| Formula | Case | Theory | Remark | Solution energy (taking up hexagonal La2O3 and HF and giving off monoclinic HfO2 and H2O) [eV per La] |
|---|---|---|---|---|
| vacuum-separated HfO2 (001) slab containing 6 cation planes and constructed from the non-centrosymmetric orthorhombic structure (space group Pca2_1) | polar axis c, 1×2 cell, with 2 × (OH⁻ added on the positive face and H⁺ added on the negative face), doped with 1 La for Hf and 1 F for O per 52 Å² cell, dopants in the outermost cation layer at the polarization's negative face | r2SCAN on r2SCAN+rVV10 geometries | not checked against measurements | -2.889 |